| crystal | method | remark | result |
|---|---|---|---|
| a-Ti0.66La0.34Ox | r2SCAN+rVV10 | a learned potential made the glass | harmonic specific heat at 500 K 0.583 J/g·K; harmonic specific heat at 600 K 0.602 J/g·K |
| a-Ge–As–Sb–Te (31 at.% Ge, 25 at.% As, 13 at.% Sb and 31 at.% Te) | r2SCAN+rVV10 | a learned potential made the glass | harmonic specific heat at 100 K 0.191 J/g·K; harmonic specific heat at 150 K 0.223 J/g·K; harmonic specific heat at 200 K 0.237 J/g·K; harmonic specific heat at 250 K 0.244 J/g·K; harmonic specific heat at 300 K 0.248 J/g·K; harmonic specific heat at 400 K 0.252 J/g·K |
| amorphous Al56Zr39Hf5 oxide | r2SCAN+rVV10 | a learned potential made the glass | harmonic specific heat at 100 K 0.181 J/g·K; harmonic specific heat at 150 K 0.301 J/g·K; harmonic specific heat at 200 K 0.402 J/g·K; harmonic specific heat at 250 K 0.482 J/g·K; harmonic specific heat at 300 K 0.542 J/g·K; harmonic specific heat at 400 K 0.623 J/g·K |
| amorphous Hf41Ta37Ge22 oxide | r2SCAN+rVV10 | a learned potential made the glass | harmonic specific heat at 100 K 0.132 J/g·K; harmonic specific heat at 150 K 0.194 J/g·K; harmonic specific heat at 200 K 0.242 J/g·K; harmonic specific heat at 250 K 0.279 J/g·K; harmonic specific heat at 300 K 0.306 J/g·K; harmonic specific heat at 400 K 0.343 J/g·K |